First-principles data

PBEsol on HSE06 geometries predicts that F on the N site neighboring Mn on the Ga site in wurtzite gallium(III) nitride (charge +1, spin 5/2, about Cs symmetry, nucleus: Ga with 4 N at 1.90 to 1.97 Å, 3.2 Å from the atom with the most spin, mean of 2 alike) (remark: the sign means little, as η is near 1) has a quadrupole coupling eQVzz/h of ⁶⁹Ga of 10.9 MHz. RPBE//rev-vdW-DF2 gives Ir(CH2CHCHCH2)Cp adsorbed on Ir(111) precovered with 5.6 CO per nm² (in-plane cell area 1.61 nm²) (remark: the same calculation in rev-vdW-DF2 missed its lab check on clean surfaces) a formation energy (against Ir(CH2CHCHCH2)Cp(g)) of 0.60 eV and a change in adsorption energy from the clean surface (positive if weaker) of 0.27 eV.